Simulation summary

HfN2Sc(10-14) surface (R-3m), slab: large by RPBE -> adsorption energy of H by RPBE -0.028 eV
AlI3Cl6 (C2/c), (001) surface by r²SCAN+rVV10 -> surface energy 0.19 J/m2
SnGeSe2 (Pmc21) by optB86b-vdW -> volume 25.1 Å³/atom
Ag2HgSnTe2S2 (C2), (001) surface by r²SCAN+rVV10 -> surface energy 0.38 J/m2